First-principles data

Calculations on the reaction O-Si(OEt)3* + H → O-Si(OEt)2(OCHMe)* + H2 (hydrogen abstraction by a radical; following O-H* + Si(OEt)4 → O-Si(OEt)3* + EtOH; the grafted Si is bonded to one O of the surface) on α-cristobalite SiO2(101) slab with 4.9 single Si–OH groups per square nanometer of surface (in-plane supercell area of 1.63 nm²) with r2SCAN+rVV10 (remark: charges from the smooth valence density) yield a transition-state Bader charge of the reacting carbon atom of 0.43 e.
Calculations on the reaction SiCl2(g) + CH3* → CH2(SiHCl2)* (insertion in a surface bond) at a surface Si atom at a step's edge on otherwise H-passivated 4H-SiC(000-1) surface with bilayer-high steps (neighbouring Si capped by H, 2.62 nm² simulation cell) with r2SCAN+rVV10 yield a transition-state Bader charge of the reacting C atom of -1.08 e, a transition-state Bader charge of the reacting H atom of -0.32 e and a transition-state Bader charge of the reacting Si atom of 2.08 e.
With r2SCAN+rVV10, we obtain for the reaction Ru(chd)(CO)3 → Ru(chd)(CO)2* + CO* (Ru(chd)(CO)3 = tricarbonyl(1,3-cyclohexadiene)ruthenium) at a full inhibitor layer of bis(dimethylamino)dimethylsilane (bound by SiMe2(NMe2)2 → SiC6H17N2* + ½ H2; 1.9 per nm²) on pristine Ru(0001) (A = 1.57 nm² per cell) (remark: the inhibitors move aside, over an unknown barrier) a transition-state Bader charge of the reacting C atom of 0.55 e.
With r2SCAN+rVV10, we obtain for the reaction AlMe2(OiPr) → C5H12AlO* + H* (by C-H scission; AlMe2(OiPr) = isopropoxodimethylaluminium) on pristine Cu(111) (A = 0.88 nm² per cell) a transition-state Bader charge of the reacting C atom of 0.80 e and a transition-state Bader charge of the reacting H atom of -0.26 e.